DFT results

formula  system  theory  remark  result
W (110), bare  reaction Ta(NMe2)5 → Ta(NMe2)4* + NMe2* (Ta(NMe2)5 = pentakis(dimethylamido)tantalum) at a full inhibitor layer of aniline (bound by aniline → C6H6N* + ½ H2; 2.7 per nm²), lateral cell area: 1.48 nm²  optB88-vdW//r²SCAN+rVV10  not checked against measurements  transition-state energy relative to the separated reactants 1.62 eV; activation barrier relative to the adsorbed state 2.84 eV; change in transition-state energy on inhibition, inhibited minus uninhibited, most favourable site on each surface 3.57 eV
amorphous SiO2 with 4.1 OH per nm²  hydridodimethylaluminium adsorbed on a full inhibitor layer of (dimethylamino)trimethylsilane (bound by SiMe3(NMe2) + H* → SiC3H9* + C2H7N; 2.8 per nm²), less one molecule per cell,, 1.45 nm² cell  r²SCAN+rVV10  one patch of a glass that a learned potential made; the slab has a lower form  shortest distance from the molecule's Al to the surface's O 2.00 Å; precursor Al height above the top non-hydrogen atom of the undisturbed layer -0.3 Å; Bader charge of the adsorbate 0.02 e
aminated m-HfO2(001) with 3.8 bridging NH2/nm² and 3.8 bridging OH/nm²  reaction O-H* + HfCl4 → O-HfCl3* + HCl at a full inhibitor layer of aniline (bound by aniline + NH2* → C6H6N* + NH3; 3.8 per nm²), lateral cell area: 1.06 nm²  optB88-vdW//r²SCAN+rVV10  not checked against measurements; the slab has a lower form  ΔE_r for non-interacting reactants going to non-interacting products -0.09 eV
Cu (111), bare  reaction Ta(NtBu)(NMe2)3 → C10H26N4Ta* + H* (by C-H scission; Ta(NtBu)(NMe2)3 = (tert-butylimido)tris(dimethylamido)tantalum), lateral cell area: 1.48 nm²  RPBE//r²SCAN+rVV10  r2SCAN+rVV10 missed its lab check on barriers  activation barrier relative to the adsorbed state 0.82 eV; transition-state energy relative to the separated reactants 2.36 eV